First-principles data

compound	symmetry	functional	reflectivity at 450 nm [%]	reflectivity at 550 nm [%]	reflectivity at 633 nm [%]	reflectivity at 650 nm [%]
AuAs<sub>3</sub>Te<sub>4</sub>	I4/mmm	r2SCAN+rVV10	88	88	88	87
Nb<sub>4</sub>GeB<sub>2</sub>As	P-6m2	r²SCAN	45	46	51	52
Sc<sub>2</sub>PdAl<sub>3</sub>	P6<sub>3</sub>/mmc	r²SCAN	45	54	55	56
CaPdIn<sub>2</sub>	Cmcm	r²SCAN	53	51	54	55
MnCoCuGa	F-43m	r²SCAN	32	57	54	55
TiTa2Sn	P4/mmm	r²SCAN	53	53	59	58
ScZrPd<sub>6</sub>	P4/mmm	r²SCAN	68	63	59	58
SrCa2PdPt8	R-3m	r²SCAN	54	63	64	64
YRhSb	Pnma	r²SCAN	41	40	41	41
Fe2NiGa	I4/mmm	r²SCAN	50	56	60	61
Sr<sub>3</sub>Ca<sub>2</sub>Au	Immm	r²SCAN	59	67	73	74
Sr2MgIr4Ga3	P-4m2	r²SCAN	53	55	55	55